Calculated properties

With SevenNet-0 (machine-learned potential), we obtain for NiZn7 in Fm-3m a V/N of 14 A^3/atom.
Calculations on tetragonal AlInPAs in No. 109 with PET-MAD-S 1.6 (machine-learned potential) yield a V/N of 20 A^3/atom.
With DFT-r2SCAN, we obtain for monoclinic Ga4K3RbH4 in No. 6 a V/N of 22 A^3/atom.
Calculations on monoclinic Tl3RbCs2I6 in No. 12 with DFT-PBEsol yield a V/N of 47 A^3/atom.
With DFT-r2SCAN, we obtain for rhombohedral NaBiTi2O6 (NBT) in No. 146 (+2.4% equibiaxial strain in (0001)) a V/N of 12 A^3/atom.
Calculations on trigonal Cd3MgSeTe3 in No. 156 (-2.4% equibiaxial strain in (0001)) with DFT (LDA) yield a V/N of 30 A^3/atom.
With PET-MAD-S 1.6 (machine-learned potential), we obtain for tetragonal BiPd6Pb in No. 123 a V/N of 17 A^3/atom.
With DFT-r2SCAN, we obtain for orthorhombic ordered Sn0.6Si0.1Ge0.3 in No. 44 (under 1 GPa pressure) a V/N of 29 A^3/atom.
Calculations on rhombohedral COTe in No. 160 (+2% strain applied along the [11-20] axis) with r2SCAN+D3(BJ) yield a V/N of 28 A^3/atom.
With DFT (LDA), we obtain for orthorhombic RbCs3OCl2 in No. 71 a V/N of 35 A^3/atom.
Calculations on orthorhombic ordered Ba0.25Ca0.75O in No. 65 (under 6 GPa pressure) with DFT-PBEsol yield a V/N of 15 A^3/atom.
With DFT-r2SCAN, we obtain for rhombohedral HgNi2AgSc4 in No. 166 a V/N of 18 A^3/atom.
Calculations on tetragonal RhCr2Ta3 in No. 123 with DFT-r2SCAN yield a V/N of 15 A^3/atom.
Calculations on NbMoSi2C4 in P3m1 with DFT-HSE06 yield a V/N of 12 A^3/atom.
With DFT-r2SCAN, we obtain for monoclinic AuPd3Ta4 in No. 6 (-0.5% equibiaxial strain in (100)) a V/N of 17 A^3/atom.
With rVV10, we obtain for VS2 in R-3m (remark: not the ground state; doubtful) a V/N of 19 A^3/atom.